Calculated properties

We ran HISS on an O vacancy near the a-Al₂O₃/c-In₂O₃(001) (bixbyite) interface (site in the amorphous Al₂O₃ film, 1.2 Å off interface 1, bonds to 2 aluminum and 1 indium) (remark: one site in one model; shallow levels aren't counted; a lower structure may be missing) and found that its stable defect charge q over the entire band gap of bixbyite-type In₂O₃ is 2 e.